[r2SCAN meta-GGA] KTiPBr (R3m): DOS within ~0.2 eV of EF = 0.318 states/eV per atom, ⟨vF⟩ = 1.022 10⁵ m/s, degree of spin polarisation around EF = 99.93 %, largest on-site spin moment = 0.750 μB
[GGA-PBEsol] Mg3Sb2 (P-3m1), +0.8% uniaxial strain along [0001] (remark: without LO-TO splitting): highest optical phonon frequency at Γ = 245 cm-1